Simulation summary

Q: What does DFT (PBEsol) give for Rh₃Ca₄H₁₂ in Im3̄m (r2SCAN structure)?
A: The product ρλ of resistivity and mean free path (constant mean free path) is 17.9 ×10⁻¹⁶ Ω m².